First-principles data

Task: estimate the DD-r2SCANH result for Cs2AuCl (space group Cmcm) (+1.2% biaxial strain in the (001) plane).
Answer: calculated band gap 1.8 eV